Within r2SCAN+rVV10, SF$_4$ on hydroxylated anatase TiO$_2$(001) with 4.7 terminal OH per nm² (coverage 0.78 per nm², reacted: split into SF2 (on O) and 2 × F (on Ti), 2 S-F bonds opened) (remark: not checked against measurements; the real surface's reconstruction is left out; other products may be lower) is found to have a reaction energy for chemisorption from the gas, with reaction at the surface (negative = exothermic) of -2.54 eV.